Simulation summary

When HfCp(NMe2)3 adsorbed on bare α-quartz SiO2(0001), closed by siloxane bridges (molecular adsorption, coverage 0.70 nm⁻²) is calculated with HSE06-D3//r2SCAN+rVV10 (remark: not checked against measurements), the adsorption energy (negative if bound) is -0.81 eV.